## BiInF6 [R-3, rhombohedral], neutral Bi antisite on the In site (Bi_In), 32-atom simulation cell
r2SCAN results
calculated largest gap near EF: 4.280 eV
calculated HOMO-LUMO energy gap ΔEHL: 4.280 eV